With r2SCAN+rVV10 with HSE06 band edges, we obtain for R-3m NaInSe2(01-12) on Fm-3m HfO2(111) a valence offset (film less substrate) of 1.89 eV and a conduction offset (film less substrate) of -1.76 eV.
With r2SCAN+rVV10, we obtain for tetragonal Sn(110) on a hexagonal Y5Ge3(10-10) substrate a work of separation of 2.27 J/m², a shortest distance across of 2.75 Å and a contact potential of 1.54 eV.
Calculations on a hexagonal Cr2AlC(0001)/tetragonal HfGeO4(001) Schottky contact, lattice match 2 with r2SCAN+rVV10 with HSE06 band edges (remark: this method failed a lab check: a barrier's change between two metals on one substrate) yield an electron barrier of 1.92 eV and a hole barrier of 4.32 eV.
With r2SCAN+rVV10 with HSE06 band edges, we obtain for I41/a BaAu2O4(101) on P63/mmc TlInS2(0001) a valence offset (film less substrate) of -0.938 eV and a conduction offset (film less substrate) of 1.28 eV.